Computed values

When fluorite calcium difluoride is calculated with r2SCAN+rVV10, the unit cell dimension a is 5.417 Å. As measured, CaF2 (Fm-3m) has a = 5.45 Å.
When smithsonite (zinc(II) carbonate) (space group R3̄c, rhombohedral) is calculated with vdW-DF-cx, the unit cell dimension a is 4.669 Å and the unit-cell edge length c is 14.894 Å. Experiment gives it a = 4.653 Å (smithsonite).